Computed values

Q: What does r2SCAN+rVV10 give for MeSO3H adsorbed on amorphous HfO2 with 6.7 OH per nm² (coverage 0.84 per nm², reacted: split into CH3SO3 (on Hf) and H (on O), 1 O-H bond opened) (remark: not checked against measurements; one small patch, and a learned potential made the glass; other products may be lower)?
A: The reactive adsorption energy E_ads vs. gas-phase adsorbate (more negative = stronger binding) is -2.33 eV.

Task: estimate the HSE06-D3//r2SCAN+rVV10 result for SiMe3F adsorbed on bare α-Al2O3(0001) (coverage 0.73 per nm², reacted: split into SiC2H6F (on Al and O) and CH3 (on Al), 1 Si-C bond opened) (remark: not checked against measurements; other products may be lower).
Answer: reactive adsorption energy E_ads vs. gas-phase adsorbate (more negative = stronger binding) -1.70 eV

Q: What does r2SCAN+rVV10 give for GeCl4 adsorbate on the clean (110) surface of molybdenum (coverage 0.89 per nm², reacted: split into Ge (on Mo) and 4 × Cl (on Mo), 4 Ge-Cl bonds opened) (remark: this method missed its lab check)?
A: The reactive adsorption energy E_ads vs. gas-phase adsorbate (more negative = stronger binding) is -8.81 eV.

Q: What does rev-vdW-DF2 give for AlMe2Cl adsorbate on pristine Ru(10-10) (coverage 1.09 per nm², reacted: split into AlCH3 (on Ru), CH3 (on Ru) and Cl (on Ru), 1 Al-C and 1 Al-Cl bonds opened) (remark: the same calculation in r2SCAN+rVV10 missed its lab check; counts from the monomer, though the vapour can be largely dimers; other products may be lower)?
A: The reactive adsorption energy E_ads vs. gas-phase adsorbate (more negative = stronger binding) is -3.46 eV.

Q: What does rev-vdW-DF2 give for BuPO3H2 adsorbed on bare β-Mo2N(001) (coverage 0.69 per nm², reacted: split into C4H10PO2 (on Mo) and OH (on Mo), 1 P-O bond opened) (remark: the same calculation in r2SCAN+rVV10 missed its lab check; the surface is metastable, as it has a lower form; other products may be lower)?
A: The reactive adsorption energy E_ads vs. gas-phase adsorbate (more negative = stronger binding) is -2.91 eV.

Task: estimate the r2SCAN+rVV10 result for SiHCl3 adsorbed on hydroxylated wurtzite ZnO(10-10), with 3.0 terminal OH, 3.0 bridging OH and 3.0 H2O per nm² (coverage 0.75 per nm², reacted: split into SiOH2Cl2 (with OH from the surface, unbound) and Cl (on Zn), 1 Si-Cl bond opened) (remark: not checked against measurements; other products may be lower).
Answer: reactive adsorption energy E_ads vs. gas-phase adsorbate (more negative = stronger binding) -1.69 eV

Task: estimate the r2SCAN+rVV10 result for BCl3 adsorbed on amorphous SiO2 with 4.1 F per nm² (coverage 0.69 per nm², reacted: split into BCl2 (on O) and Cl (on Si), 1 B-Cl bond opened) (remark: not checked against measurements; one small patch, and a learned potential made the glass; the surface is metastable, as it has a lower form; other products may be lower).
Answer: reactive adsorption energy E_ads vs. gas-phase adsorbate (more negative = stronger binding) -1.30 eV

Q: What does r2SCAN+rVV10 give for atomic F adsorbed on 4H-SiC(0001), with one H on each top Si atom (coverage 1.02 per nm², reacted: on 1 Si, H came loose from the slab, and in the surface 1 Si-H bond opened) (remark: not checked against measurements; other products may be lower)?
A: The reactive adsorption energy E_ads vs. gas-phase adsorbate (more negative = stronger binding) is -2.81 eV.

Task: estimate the ωB97M-V//r2SCAN+rVV10 result for H2O2 adsorbed on Si0.5Ge0.5(100) terminated by OH at every dimer Si and H at every dimer Ge, on alternating sides of the row (coverage 0.82 per nm², reacted: split into O (on Si), OH (on Si) and OH2 (with OH from the surface, unbound), 1 O-O and 1 O-H bonds opened) (remark: not checked against measurements; one random arrangement of the alloy; other products may be lower).
Answer: reactive adsorption energy E_ads vs. gas-phase adsorbate (more negative = stronger binding) -5.82 eV

Q: What does RPBE-D3//r2SCAN+rVV10 give for AlEt3 adsorbed on β-Si3N4(0001) with 6.0 F and 6.0 NH per nm² (coverage 0.67 per nm², reacted: split into AlC4H10F (with F from the surface, on F) and C2H5 (on Si), 1 Al-C bond opened) (remark: not checked against measurements; counts from the monomer, though the vapour can be largely dimers; other products may be lower)?
A: The reactive adsorption energy E_ads vs. gas-phase adsorbate (more negative = stronger binding) is -1.18 eV.

Q: What does ωB97M-V//r2SCAN+rVV10 give for CF2/hydroxylated bixbyite Y2O3(111), bridging OH density 3.1 nm⁻² (coverage 0.52 per nm², reacted: split into CO (with O from the surface, on Y) and 2 × F (on Y), 2 C-F bonds opened) (remark: not checked against measurements; other products may be lower)?
A: The reactive adsorption energy E_ads vs. gas-phase adsorbate (more negative = stronger binding) is -5.36 eV.

Task: estimate the r2SCAN+rVV10 result for PH3 on clean Ta-terminated θ-TaN(0001) (coverage 1.12 per nm², reacted: split into PH (on Ta) and 2 × H (on Ta), 2 P-H bonds opened) (remark: this method missed its lab check; the surface is metastable, as it has a lower form; other products may be lower).
Answer: reactive adsorption energy E_ads vs. gas-phase adsorbate (more negative = stronger binding) -5.81 eV

Q: What does r2SCAN+rVV10 give for B2H6 adsorbate on the clean (111) surface of iridium (coverage 0.98 per nm², reacted: split into B2H3 (on Ir) and 3 × H (on Ir), 4 B-H bonds opened) (remark: this method missed its lab check)?
A: The reactive adsorption energy E_ads vs. gas-phase adsorbate (more negative = stronger binding) is -3.26 eV.

Task: estimate the rev-vdW-DF2 result for SiMeCl3 adsorbed on bare TiN(100) (coverage 0.86 per nm², reacted: split into SiCH3Cl2 (on Ti) and Cl (on Ti), 1 Si-Cl bond opened) (remark: the same calculation in r2SCAN+rVV10 missed its lab check; other products may be lower).
Answer: reactive adsorption energy E_ads vs. gas-phase adsorbate (more negative = stronger binding) -2.11 eV

Task: estimate the r2SCAN+rVV10 result for SiMe3(NEt2) adsorbed on bare Co(0001) (coverage 0.68 per nm², reacted: split into SiC6H16N (on Co) and CH3 (on Co), 1 Si-C bond opened) (remark: this method missed its lab check; other products may be lower).
Answer: reactive adsorption energy E_ads vs. gas-phase adsorbate (more negative = stronger binding) -1.63 eV

Task: estimate the RPBE result for SbH3 adsorbed on bare Cu(111) (coverage 1.14 per nm², reacted: split into SbH2 (on Cu) and H (on Cu), 1 Sb-H bond opened) (remark: the same calculation in r2SCAN+rVV10 missed its lab check; other products may be lower).
Answer: reactive adsorption energy E_ads vs. gas-phase adsorbate (more negative = stronger binding) -0.93 eV

Q: What does ωB97M-V//r2SCAN+rVV10 give for Zr(NEtMe)4 adsorbed on Si(100)-(2×1), with one OH and one H on each dimer, and every OH on the same side of the row (coverage 0.42 per nm², reacted: ZrC12H33N4 (with H from the surface, on O)) (remark: not checked against measurements; other products may be lower)?
A: The reactive adsorption energy E_ads vs. gas-phase adsorbate (more negative = stronger binding) is -2.65 eV.

Task: estimate the rev-vdW-DF2//r2SCAN+rVV10 result for Si2Cl6 on a clean germanium (100) surface, p(2×2) reconstruction with asymmetric (buckled) dimers (coverage 0.78 per nm², reacted: split into Si2Cl5 (on Ge) and Cl (on Ge), 1 Si-Cl bond opened) (remark: the same calculation in r2SCAN+rVV10 missed its lab check; other products may be lower).
Answer: reactive adsorption energy E_ads vs. gas-phase adsorbate (more negative = stronger binding) -1.71 eV

Task: estimate the HSE06-D3//r2SCAN+rVV10 result for ZnEt2 adsorbed on bare amorphous InGaZnO4 (coverage 0.86 per nm², reacted: split into ZnC2H5 (on O) and C2H5 (on In), 1 Zn-C bond opened) (remark: not checked against measurements; one small patch, and a learned potential made the glass; other products may be lower).
Answer: reactive adsorption energy E_ads vs. gas-phase adsorbate (more negative = stronger binding) -2.79 eV

Task: estimate the RPBE-D3//r2SCAN+rVV10 result for SiH4 adsorbed on bare AlN(10-10) (coverage 1.08 per nm², reacted: split into SiH3 (on N) and H (on Al), 1 Si-H bond opened) (remark: not checked against measurements; other products may be lower).
Answer: reactive adsorption energy E_ads vs. gas-phase adsorbate (more negative = stronger binding) -2.32 eV

Task: estimate the r2SCAN+rVV10 result for SiI4 adsorbate on the clean (110) surface of tungsten (coverage 0.88 per nm², reacted: split into Si (on W) and 4 × I (on W), 4 I-Si bonds opened) (remark: this method missed its lab check).
Answer: reactive adsorption energy E_ads vs. gas-phase adsorbate (more negative = stronger binding) -9.16 eV

Task: estimate the vdW-DF2 result for GaMe3 adsorbed on bare Ni(111) (coverage 1.20 per nm², reacted: split into GaCH3 (on Ni) and 2 × CH3 (on Ni), 2 Ga-C bonds opened) (remark: the same calculation in r2SCAN+rVV10 missed its lab check).
Answer: reactive adsorption energy E_ads vs. gas-phase adsorbate (more negative = stronger binding) -0.99 eV

Task: estimate the rev-vdW-DF2 result for Si2Cl6 adsorbed on bare C54-TiSi2(001) (coverage 0.64 per nm², reacted: split into Si2Cl2 (on Si and Ti), 3 × Cl (on Ti) and Cl (on Si and Ti), 4 Si-Cl bonds opened) (remark: not checked against measurements; the thin slab distorts; the surface is metastable, as it has a lower form; other products may be lower).
Answer: reactive adsorption energy E_ads vs. gas-phase adsorbate (more negative = stronger binding) -4.82 eV

Q: What does rev-vdW-DF2//r2SCAN+rVV10 give for GaMe3 adsorbed on bare β-Ga2O3(010) (coverage 0.73 per nm², reacted: split into GaC2H6 (on O) and CH3 (on Ga), 1 Ga-C bond opened) (remark: not checked against measurements; the surface is metastable, as it has a lower form; other products may be lower)?
A: The reactive adsorption energy E_ads vs. gas-phase adsorbate (more negative = stronger binding) is -3.12 eV.